Simulation summary

| Compound | Symmetry | System | Theory | Remark | Result |
|---|---|---|---|---|---|
| an N vacancy near the interface of Si3N4 on the polar faces of GaN | - | 5.5 Å into the amorphous Si3N4 from interface 1, the Ga face, (0001), of GaN against Si3N4, at a site bonded to 3 Si | HSE06 | one site in one model; includes a wider rearrangement of the stack; the defect moves or rebonds away from this site; not converged with the cell's size; this method missed its lab check; includes rebonding | mass-weighted displacement ΔQ between the charge states (+1/-1) 19.2 amu^½ Å |
| thermal ALD of RuSi on Ru/Si-terminated CsCl-type RuSi(110) from Ru(chd)(CO)3, then SiH2I2 | - | doses: 10 Pa for 2 s then 100 Pa for 10 s, with 5 s purges, chd: 1,3-cyclohexadiene | a mean-field microkinetic model on rev-vdW-DF2 (worse than guessing on published processes) | this model missed its lab check; growth from the precursor alone may be false; the model has no sink for the precursor's carbon, so any that stays limits growth; some by-products' volatility is assumed; no growth of RuSi, with solid SiC favoured; that may be false, as this functional puts deposition too far uphill | net Ru growth per cycle (100 °C) 0.00 atoms/nm²; net Si growth per cycle (100 °C) 0.00 atoms/nm²; net Ru growth per cycle (200 °C) 0.00 atoms/nm²; net Si growth per cycle (200 °C) 0.00 atoms/nm²; net Ru growth per cycle (300 °C) 0.00 atoms/nm²; net Si growth per cycle (300 °C) 0.00 atoms/nm² |
| dissociative electron capture by PbO to give Pb + O⁻ in the gas phase | - | - | PBE0-D3(BJ)//ωB97X-D3(BJ) | not checked against measurements; an atom's spin-orbit lowering may be too small | thermochemical threshold energy at 0 K 2.46 eV |
| an isolated pair of neutral Fe and Sr atoms | - | lowest electronic state found, classical scattering by the repulsive part of the potential, by centre-of-mass energy | scalar-relativistic LDA | not checked against measurements | momentum-transfer cross section (at 100 eV) 3.61 Å²; momentum-transfer cross section (at 300 eV) 2.34 Å²; momentum-transfer cross section (at 1000 eV) 1.32 Å²; momentum-transfer cross section (at 3000 eV) 0.674 Å² |
| clean Co(0001) | - | etch step HBr(g) → Br (on 3 Co) + H (on 3 Co) (HBr breaking its H-Br bond), 0.84 nm² surface cell | RPBE//r²SCAN+rVV10 | not checked against measurements | reaction energy (from the separated reactants to the product) -1.48 eV |
| a-SiO2 | - | one H2O molecule, most favorable site in one cell, center to nearest glass atom 2.94 Å before insertion, shortest contact after insertion 2.23 Å for H–O | r²SCAN+rVV10 | not checked against measurements; a learned potential made the glass | solution energy (from the free gas, negative if bound) -0.58 eV; zero-point correction to the solution energy 0.07 eV |
| vacancy-compensated Gd-doped ZrO2 in the antipolar Pbca structure, 6.25% Gd on cation sites, 1.56% V_O on O sites | - | -1% biaxial strain relative to the polar phase's (001) plane, lowest-energy orientation for this phase, one Zr30Gd2O63 SQS cell | r2SCAN | not checked against measurements | shortest edge of the pseudocubic cell 5.048 Å; middle edge of the pseudocubic cell 5.153 Å; longest edge of the pseudocubic cell 5.239 Å |
| amorphous indium gallium zinc oxide with an atomic ratio of In:Ga:Zn = 2:1:3 | - | O atom (bonded to 2 In and 1 Zn; to 2 In and 2 Zn without the defect; 2.73 Å from the defect) at an O vacancy holding two H (charge 0; as two H on metals; the missing O was bonded to 1 In, 1 Ga and 2 Zn; nearest metals Ga at 1.9 Å, Zn at 2.1 Å, Zn at 2.1 Å, In at 2.4 Å and Zn at 3.3 Å) | HSE06 on r²SCAN geometries | such values missed their lab check; a learned potential made the glass | quadrupole coupling C_Q of ¹⁷O 5.19 MHz |
| a-InGaZnO4 (cooling rate 270 K/ps) | - | O atom (bonded to 2 In and 1 Ga; 3.90 Å from the defect) at an O vacancy holding one H (charge +1; as H on metal; the missing O was bonded to 1 In and 2 Zn; nearest metals Zn at 1.8 Å, In at 2.2 Å, Zn at 2.3 Å, In at 2.8 Å and Ga at 3.1 Å) | r2SCAN | such values missed their lab check; a learned potential made the glass; includes a lasting rearrangement of the glass | quadrupole coupling C_Q of ¹⁷O 3.83 MHz; field-gradient asymmetry η 0.31 |
| the gas-phase reaction La(OSiMe3)3 → La(OSiMe3)2 + OSiMe3 | - | - | r²SCAN-D4//PBE0-D3(BJ) | not checked against measurements | bond dissociation enthalpy at 298 K 507.2 kJ/mol |
| baddeleyite-type hafnium oxide | - | B_Hf, charge 0, spin 1/2, about C1 symmetry, nucleus: Hf with 7 O at 2.02 to 2.35 Å, 2.11 Å from the atom with the most spin | DD-PBE0 on HSE06 geometries | the isotropic part lacks core polarization | isotropic ¹⁷⁷Hf hyperfine coupling a -32.5 MHz; axial ¹⁷⁷Hf hyperfine coupling b (A∥ = a + 2b) 1.09 MHz |
| a single Cr adatom on monolayer MoS2 | - | - | PBEsol | the same calculation in r2SCAN+rVV10 missed its lab check on metal adatoms | adsorption energy from the free atom (negative if bound) -1.554 eV |
| free pair of neutral carbon and aluminum atoms | - | lowest state found, referenced to the free atoms | scalar-relativistic CCSD(T) | not checked against measurements | interaction energy (0.3 Å apart) 868.1 eV; interaction energy (0.35 Å apart) 609.4 eV; interaction energy (0.4 Å apart) 434.8 eV; interaction energy (0.45 Å apart) 315.3 eV; interaction energy (0.5 Å apart) 232.6 eV; interaction energy (0.6 Å apart) 133.4 eV |
| clean Pt(111) | - | tricarbonyl(1,3-cyclohexadiene)ruthenium adsorbed, 1.07 nm² supercell | r²SCAN+rVV10 | its electronic state is in doubt; the adsorbed molecule has a nearly broken bond | change in the cell's dipole moment on adsorption (positive if its positive end points outward) 0.74 e Å; change in work function on adsorption -1.25 eV; zero-point correction to the adsorption energy -0.01 eV; harmonic entropy of adsorption (250 °C, 1 bar) -233 J/(mol K) |
| theta-alumina | - | H_i, at the global minimum of its migration energy profile | HSE06 | not checked against measurements | relaxation volume (charge -1, Fermi level at the valence band top) 5.6 Å³; relaxation volume (charge -1, Fermi level at the conduction band bottom) -1.7 Å³ |
| gas-phase reaction Si(nBu)F3 → SiHF3 + C4H8 | - | C4H8: 1-butene | ωB97M-V//PBE0-D3(BJ) | not checked against measurements | reaction enthalpy at 298 K 137.0 kJ/mol; Gibbs energy of reaction at 298 K and 1 bar 89 kJ/mol; Gibbs energy of reaction at 500 K and 1 bar 53 kJ/mol; Gibbs energy of reaction at 700 K and 1 bar 18 kJ/mol |
| gas-phase ion-pair formation e⁻ + EtCOOH → CH3CH2CO⁺ + OH⁻ + e⁻ | - | parent molecule: propionic acid | CCSD(T)//ωB97X-D3(BJ) | not checked against measurements | thermochemical threshold energy at 0 K 9.60 eV |
| 0°-aligned WS2/WS2 bilayer with both layers on AbA sites | - | under 1 GPa of vertical compressive stress, atomic planes lettered upward, capitals mark anions | r²SCAN+rVV10 | not checked against measurements | energy (enthalpy) relative to AbA BcB stacking 96.56 meV per unit cell; interlayer spacing between the facing atomic planes 3.573 Å |
| amorphous Al2O3 on β-Ga2O3(-201) | - | Al atom (bonded to 3 O at 1.79 to 1.86 Å and 1 Al at 2.63 Å; 1.6 Å from the defect's centre; 4.7 Å into the amorphous Al2O3 from the interface) at an O vacancy (charge 0; 5.4 Å into the amorphous Al2O3 from the interface) in a stack | HSE06 | one small model of the interface; the glass has partly ordered | intrinsic-atomic-orbital (IAO) charge of Al (ground state) 0.88 e |
| gas-phase reaction Hf(MeCp)2(CH3)2 + Si(NH2)4 → Hf(NHSi(NH2)3)(MeCp)2(CH3) + CH4 | - | second reactant: a molecular model of an amino group; surface modeled: silicon nitride | PBE0-D3(BJ)//ωB97X-D3(BJ) | not checked against measurements | reaction enthalpy at 298 K -114.3 kJ/mol |
| gaseous W(CO)4(N2) | - | name: tetracarbonyl(dinitrogen)tungsten | r²SCAN-D4//ωB97X-D3(BJ) | not checked against measurements | vertical ionization energy 8.37 eV; adiabatic ionization energy 8.35 eV; vertical electron affinity 1.96 eV; adiabatic electron affinity 2.27 eV; anion vertical detachment energy 2.28 eV |
| Al2O3 on InGaZn4O7 (both amorphous) | - | model's 51 O atoms bonded to three Al in the amorphous Al2O3 in a stack | PBEsol on HSE06 geometries | atoms' shifts narrowly missed their lab check; one small model of the interface; includes this model's interface dipole | mean initial-state O 1s binding-energy shift (relative to the mean line inside the amorphous InGaZn4O7) -0.80 eV; lowest initial-state O 1s binding-energy shift (relative to the mean line inside the amorphous InGaZn4O7) -1.89 eV; highest initial-state O 1s binding-energy shift (relative to the mean line inside the amorphous InGaZn4O7) 0.21 eV |
| Dy2O3 | Ia-3 | B on Dy's site, on the 8a site with 6 O neighbours at a mean 2.28 Å | HSE06 | the host's gap may be too narrow; 4f levels left out | transition level above valence band (+1/0) 0.96 eV; transition level below conduction band (+1/0) 4.51 eV; transition level above valence band (0/-1) 5.06 eV; transition level below conduction band (0/-1) 0.41 eV |
| free pair of neutral bromine and tin atoms | - | lowest electronic state found, positive when Sn carries the partial positive charge | scalar-relativistic r²SCAN | - | dipole moment (2.2 Å apart) 0.38 D |
| wurtzite GaN doped with 16.7% Lu on the cation sites | - | (0001) film, equibiaxial strain -1%, one SQS realization (Ga40Lu8N48), lowest unconstrained path found for polarization switching in 48 f.u. | LDA | not checked against measurements | switching barrier 104.5 meV per formula unit |
| free pair of neutral aluminum and cesium atoms | - | lowest state found, referenced to the free atoms | scalar-relativistic ωB97M-V | not checked against measurements | interaction energy (0.25 Å apart) 7568.6 eV; interaction energy (0.3 Å apart) 5047.4 eV; interaction energy (0.35 Å apart) 3480.5 eV; interaction energy (0.4 Å apart) 2451.3 eV; interaction energy (0.45 Å apart) 1778.5 eV; interaction energy (0.5 Å apart) 1327.9 eV |
| ordered Hf0.5Zr0.5O2 | P2_1 | Si_i, alloy with ordered site occupancies | r²SCAN with HSE06 band edges | a lower state may be missing; a further charge may be stable; the guest may have taken a host atom's site | lowest stable charge -4 e |
| near-interface H interstitial in the o-Hf0.5Zr0.5O2(100)/a-SiO2 stack | - | host a-SiO2, depth from interface 2: 2.7 Å, bonded neighbors: 1 O at q = +1, 1 Si and 1 Zr at q = -1 | HISS | one site in one model; its depth differs with its charge; the same calculation in HSE06 missed its lab check | effective correlation energy U (charge 0) -4.18 eV |
| the reaction SiClOCH(CH2N(CH3)2)(CH3)* → SiOCH(CH2N(CH3)2)(CH3)* + Cl* on Ni/Si-terminated NiSi(111) | - | - | optB88-vdW//rev-vdW-DF2 | not checked against measurements | reaction energy (each species adsorbed separately) -0.60 eV |
| 2×1-reconstructed Si(001), otherwise H-terminated | - | reaction GaCl3(g) → GaCl2* + Cl* (dissociative adsorption; GaCl2 goes to the Ge atom and Cl to the Si atom) at neighbouring atoms of two dimers in one row (bare Si and bare Ge), 2.36 nm² surface cell | rev-vdW-DF2//r²SCAN+rVV10 | not checked against measurements | reaction energy (from the separated reactants to the product) -2.81 eV |
| 4H-silicon carbide | P6_3mc | nearest-neighbor B_Si–O_C pair, 4H polytype, charge 0, spin 1/2, on the hexagonal site of C and the quasi-cubic site of Si, about Cs symmetry, nucleus: Si with 4 C at 1.88 to 1.92 Å, 2.63 Å from the atom with the most spin | DD-PBE0 on HSE06 geometries | - | net spin on the atom (in its Voronoi cell) 0.043 electrons |
| monoclinic zirconia | - | F_O, charge 0, spin 1/2, on the O site with 3 Zr at a mean 2.09 Å, about C1 symmetry, nucleus: Zr with 6 O at 2.09 to 2.29 Å and 1 F at 2.22 Å, with the most spin | PBEsol on HSE06 geometries | hardly checked against measurements for such a metal; much of the isotropic part may be the PAW potential's error; the isotropic part is numerically unsure by about 3 MHz; the orbital term is left out, and may be large; the isotropic part lacks core polarization | isotropic ⁹¹Zr hyperfine coupling a 28.4 MHz |